First-principles data

A (110)-oriented surface of ordered CoGe0.2Si0.8 (P4/m) (4.5 Å film) was studied in HSE06 (remark: doubtful: it includes the strain energy of another functional's geometry), where its E_surf equals 2.1 J m⁻². Within SevenNet-l3i5 (machine-learned potential), HfTeH2 (R3m) is found to have a formation enthalpy of -0.4 eV atom⁻¹. A (11-20)-oriented surface of MgSc2O (R3m) (9.6 Å film) was studied in r2SCAN+D3(BJ), where its work function equals 3.2 eV. Within HSE06, a (10-10) slab of Sc3Ru2NiSn3 (about 13 Å thick (on the ordered crystal's own axes)) is found to have a work function of 4.0 eV. In experiments on undoped As2Se3 (amorphous), the optical gap is 1.7 eV (optical absorption edge). Cu_As (6-fold site) in As2Se3 (C2/m) (1 in 12) was studied in r2SCAN, where its theoretical largest gap near EF equals 0.705 eV and its theoretical energy of the lowest unoccupied state relative to the highest occupied state equals 0.000 eV. Sc2HfPd3Ge3 (Amm2) was studied in r2SCAN+D3(BJ), where its atomic volume equals 17 Å^3/atom. Mg_Gd^{0} in MgGd3AlS7 (P6_3) (24-atom cell) was studied in PBEsol (remark: doubtful), where its total magnetic moment per cell equals 34.69 Bohr magnetons and its largest atomic spin magnetic moment equals 6.929 Bohr magnetons. A (110) slab of Ba4Mg5Y (about 12 Å thick (on the ordered crystal's own axes), with Sr for the outermost Ba) was studied in vdW-DF2, where its mean density of states in a window of roughly ±0.2 eV centred on EF equals 1.058 states/eV per atom. As_P (site 1 of 3) in Y2Co12P7 (P-6) (1 in 14) was studied in LDA (remark: doubtful: the cells may differ in a second way, such as a distortion that only some of them made, so their differences needn't come from the stated change), where its mean density of states in a window of roughly ±0.4 eV centred on EF equals 0.766 states/eV per atom, its spin polarization P close to the Fermi level equals -6.58 %, its total magnetic moment per cell equals 8.185 Bohr magnetons and its largest atomic spin magnetic moment equals 0.614 Bohr magnetons. A neutral H interstitial in TaMoS4 (R3m) (24-atom cell, from the pure elements) was studied in r2SCAN+D3(BJ), where its formation enthalpy equals -0.5 eV. Zn3Se2Te (P31m) was studied in r2SCAN, where its calculated density equals 5.413 g/cc, its ⟨dNN⟩ equals 2.484 Å, its unit-cell edge length a equals 7.111 Å, its cell length c equals 6.749 Å and its average bond length from Zn to its 4 closest atoms equals 2.522 Å. MgAg4Al2 (R-3m) was studied in PET-OMat-S (machine-learned potential), where its atomic volume equals 18 Å^3/atom. Within r2SCAN, a (10-11)-oriented surface of VW8Mo4 (R-3m) (7.6 Å film) is found to have a ⟨dNN⟩ of 2.583 Å, a distance between the top and bottom atomic planes of the slab of 6.823 Å and a shortest nearest-neighbor distance of 2.480 Å. Ca2PtNiN (P4/mmm) was studied in r2SCAN+SOC, where its mean density of states in a window of roughly ±0.4 eV centred on EF equals 0.372 states/eV per atom. Within BLYP, Ni_Cr in PdCr2Te4 (I4_1/amd) (1 in 8) is found to have a mean density of states in a window of roughly ±0.4 eV centred on EF of 0.479 states/eV per atom, a spin polarization P close to the Fermi level of 13.23 %, a total magnetic moment per cell of 18.49 Bohr magnetons and a largest atomic spin magnetic moment of 3.102 Bohr magnetons. Within rMS-RPBEl, V_W^{0} in ordered TaW0.5Mo0.5 (Fm-3m) (32-atom cell) is found to have a mean density of states in a window of roughly ±0.4 eV centred on EF of 0.777 states/eV per atom. As measured, Sr2FeReO6 (I4/m) has a = 5.561, c = 7.901 Å (rock-salt-ordered double perovskite). Sr2FeReO6 (I4/m) was studied in r2SCAN (remark: doubtful), where its unit-cell edge length a equals 5.549 Å, its cell length c equals 7.929 Å, its calculated density equals 6.982 g/cc, its ⟨dNN⟩ equals 2.083 Å and its shortest nearest-neighbor distance equals 1.935 Å. Within PET-MAD-S 1.6 (machine-learned potential), Ga2AlN2P (Imm2) is found to have a formation enthalpy of -0.6 eV atom⁻¹. Within HISS, Ni3AlAg2Cu9 (Cm) is found to have a theoretical band-gap energy of 0.0 eV. Within PBEsol, Ta_Hf in HfNb2Mo (F-43m) (1 in 8) is found to have a mean density of states in a window of roughly ±0.4 eV centred on EF of 1.329 states/eV per atom. Within rVV10, Sc_W (next to 2 S and 4 Se) in ordered TaWS0.5Se3.5 (Pm) (1 in 8) is found to have a mean density of states in a window of roughly ±0.4 eV centred on EF of 0.482 states/eV per atom. A (101) slab of Mn3N2 (about 11 Å thick) was studied in r2SCAN (remark: not the ground state; doubtful), where its work function equals 4.1 eV. Within MS0, a (110)-oriented surface of TiTaCo2 (P4/mmm) (8.0 Å film) is found to have a work function of 4.3 eV. Within BEEF-vdW, Ni substituting for Cr in HCrO2 (Pc) (1 in 12) (remark: doubtful: the moment doesn't fit the electron count, so bands are partly filled on this k-mesh) is found to have a total magnetic moment per cell of 0.861 Bohr magnetons and a largest atomic spin magnetic moment of 2.790 Bohr magnetons. Within HSE06, Sb_Ge (8-fold site) in HfGe2 (C2/c) (1 in 20) is found to have an energy of substitution of 0.7 eV. Zr_Nb (6-fold site) in Nb3Si2 (P4/mbm) (1 in 18) was studied in PBEsol, where its mean density of states in a window of roughly ±0.4 eV centred on EF equals 0.578 states/eV per atom. A (001)-oriented surface of In2HfO5 (Cmcm) (16.1 Å film) was studied in r2SCAN, where its CBM depth below vacuum equals 3.6 eV. Within PET-OMat-S (machine-learned potential), V_In^{0} (site 1 of 3) in Pd6CuIn5 (C2/m) (24-atom cell, from the pure elements) is found to have a formation enthalpy of 1.6 eV. Within HISS, a (100)-oriented surface of Fe2CoPt (I-4m2) (3.6 Å film) is found to have a theoretical band-gap energy of 0.0 eV. Within r2SCAN, Fe_Cr in BaCrS2 (P4/nmm) (1 in 8) is found to have a unit-cell edge length a of 4.605 Å, a cell length c of 9.133 Å, a mean dopant-site bond length (CN = 5) of 2.412 Å and a relative change in volume per atom of -0.260 %. Within HSE06, Mg2Cu3P (P63/mmc) is found to have a mean density of states in a window of roughly ±0.4 eV centred on EF of 0.163 states/eV per atom. AuAg3In8 (Pm-3m) was studied in HISS, where its mean density of states in a window of roughly ±0.4 eV centred on EF equals 0.302 states/eV per atom.